First-principles data

compound; space group; system; functional; remark; CQ(⁹¹Zr) [MHz]
baddeleyite (zirconium oxide); -; ruthenium substitutional on zirconium (Ru(Zr)), charge -3, spin 1/2, about C1 symmetry, nucleus: Zr with 7 O at 2.01 to 2.30 Å and 1 Ru at 2.79 Å, 2.79 Å from the atom with the most spin; r²SCAN on HSE06 geometries; "not checked against measurements; this charge is never the stable one"; -18.5
ordered Hf0.5Zr0.5O2; Pc; defect pair of a tantalum substitutional on hafnium and a missing oxygen atom (Ta(Hf)–v(O)), polar orthorhombic phase, Hf and Zr in alternate (001) planes, charge -2, spin 1/2, on the O site with 1 Hf and 2 Zr at a mean 2.11 Å, about C1 symmetry, nucleus: Zr with 6 O at 2.16 to 2.46 Å and 1 Ta at 2.83 Å, 2.83 Å from the atom with the most spin; PBEsol on HSE06 geometries; not checked against measurements; -45.4